DFT results

1. ScBiTe3 [R3m, no. 160]: HSE06+D3 ΔEf -0.83 eV per atom
2. Mg2PdIn2 [I4/mmm]: r2SCAN, for the best-conducting or the mean polarisation lowest plasmon energy ħω_p (highest-conductivity or averaged polarization) 11.22 eV
3. 1T-HfS2 [P-3m1]: AMSET without the carriers' screening of phonons (r2SCAN's bands fitted to HSE06's, with spin-orbit coupling) n-type electrical conductivity from AMSET at a carrier density of 10¹⁹ cm⁻³ and T = 900 K 9 S/cm
4. Mn3Fe2 [R-3m], u: 5.7, double counting: fixed, bands: r2scan, kelvin: 600: r2SCAN+DMFT at 600 K with U = 5.7 eV and a fixed double counting, paramagnetic, with an assumed rate for phonons DMFT resistivity in the paramagnetic state at 600 K 106 μΩ·cm, DMFT thermopower in the paramagnetic state at 600 K 0.0 μV K⁻¹
5. AlVTe2O8 [P21/c]: r2SCAN+U+rVV10 ρ_calc 5.04 g cm⁻³, energy above the lowest-energy combination of other phases 22 meV atom⁻¹
6. Bi3InS6 [R3m]: HSE06+D3 calculated min. direct gap 1.27 eV, ρ_calc 6.51 g cm⁻³, energy above the lowest-energy combination of other phases 52 meV atom⁻¹
7. NbMnLaCaO6 [Pc, no. 7]: r2SCAN+U (remark: without scattering by spins) κph,a (300 K, r2SCAN+U BTE) 2.39 W/m-K, lattice contribution to the thermal conductivity along b at room temperature (Peierls–Boltzmann equation, r2SCAN with a Hubbard U correction) 2.10 W/m-K, phonon thermal conductivity in the c direction at room temperature from the BTE with r2SCAN+U force constants 2.40 W/m-K, lattice thermal conductivity along the most conductive direction at room temperature (BTE, r2SCAN+U) 2.50 W/m-K, average lattice thermal conductivity of the isotopically pure crystal at room temperature (BTE, r2SCAN+U) 2.32 W/m-K
8. BaVTeO6 [P-31c]: DFT-r2SCAN shear modulus of elasticity 41 GPa, E 108 GPa